Simulation summary

alpha-quartz SiO2 (P3_221), pair made of Al substituting for Si and Sn substituting for Si, N↑ − N↓ equivalent to 2 μB at q = +1 and 1 μB at q = 0, higher-lying local minimum at q = 0 by r²SCAN (remark: one charge would lose its carrier to a band; depends on the cell's size; from an extrapolated curve; such barriers missed their lab check, and real ones can be far lower) → Marcus barrier height for hole trapping at the defect with charge 0 0.23 eV
c-In2O3, pair made of N substituting for O and Zn substituting for In, charge state +3, C1 symmetry by HSE06 at r2SCAN's lattice → interatomic distance d_N–O from the defect N, averaged over 2 adjacent O atoms 1.324 Å